Computed values

| Formula | Symmetry | Functional | Density of states within about 0.2 eV of the Fermi level [states/eV per atom] | Shear modulus (Hill average) [GPa] | Young's modulus (Hill average) [GPa] | Elastic constant C11 [GPa] | Elastic constant C12 [GPa] | Elastic constant C13 [GPa] |
|---|---|---|---|---|---|---|---|---|
| tetragonal Zr$_2$TiZn$_3$ | P4/mmm | PBEsol | 0.330 | 52.44 | 137.4 | 153.5 | 100.6 | 106.0 |